Computed values

When orthorhombic Ge2SiS6 (Ibam) is calculated with DFT (r2SCAN), the energy separation to the next conduction band at the CBM is 0.40 eV, the smallest separation ΔE_min to the next band for near-edge hole states is 0.25 eV, the effective hole mass m_h* along the direction of smallest mass is 0.92 m_0, the m_h* along the heaviest direction is 4.00 m_0, the splitting between the spin-up and spin-down valence band maxima is 0.00 eV and the separation ΔE between the top valence band and the next lower band at the hole band edge is 0.34 eV.
We ran a hydrogen-like model (on r2SCAN+rVV10's band mass) on interstitial C in Pb2SbI (R-3m) (remark: a hydrogen-like estimate) and found that its acceptor ionisation energy (E_A − E_V) is 0.00 eV and its min(E_T − E_V, E_C − E_T) for the deepest defect level is 0.00 eV.
When the (120) facet of tetragonal ordered In0.2Al0.8Sb (I-4) is calculated with DFT (r2SCAN), the γ_surf is 0.61 J/m2.
We ran DFT (r2SCAN) on the (11-20) facet of rhombohedral Zn2Ga2O5 (zinc gallium oxide) (R3m) and found that its γ_surf is 1.07 J/m2.
When the (20-1) facet of monoclinic Er3Rh7P4 (erbium rhodium phosphide) (C2/m) is calculated with DFT (r2SCAN), the γ_surf is 1.58 J/m2.
We ran hybrid DFT (HSE06) on monoclinic Zn(N3)2 (zinc diazide) (C2) and found that its volume per atom is 15.1 Å³ per atom.
We ran HSE06+TS (on r2SCAN+U+rVV10's structures) on triclinic Mn7As10O18Br8 (P-1) (scheme: MBD-FI, parts: layers) and found that its HSE06+TS exfoliation energy is 14.4 meV/Å².
We ran DFT (r2SCAN) on Na2GeTeO6 (R3) and found that its net spin moment is 0.00 μ_B/atom.
We ran hybrid DFT (HSE06) on monoclinic Hg3In2Se6 (mercury indium selenide) (C2) and found that its net spin moment is 0.00 μ_B/atom.
When orthorhombic ZnGaSbTe (Pmn21) is calculated with r2SCAN+rVV10, the E_f is -0.35 eV atom⁻¹.
When BaGe4O9 (P321) is calculated with DD-RSH-CAM with spin-orbit coupling, the calculated E_gap is 7.28 eV.
When Ta48S24Cl (P-1) (no spin) is calculated with DFT (r2SCAN), the calculated E_gap is 0.00 eV.
When pyrochlore holmium digermanate is calculated with DFT (r2SCAN), the calculated density is 8.09 g/cm3 and the energy above the convex hull of competing phases is -51 meV/atom.
When the (100) facet of cubic Co4GeO8 (F-43m) (no spin) is calculated with DFT (r2SCAN), the γ_surf is 0.84 J/m2.
When cubic Ca4Ru6O19 (calcium ruthenium oxide) (I23) is calculated with DFT (r2SCAN), the calculated density is 4.76 g/cm3, the energy above the convex hull of competing phases is 60 meV/atom and the cohesive energy (E_coh) is 5.17 eV atom⁻¹.
When rhombohedral InGaSeS (R3m) is calculated with r2SCAN+rVV10, the calculated density is 4.84 g/cm3, the energy above the convex hull of competing phases is 40 meV/atom and the cohesive energy (E_coh) is 3.54 eV atom⁻¹.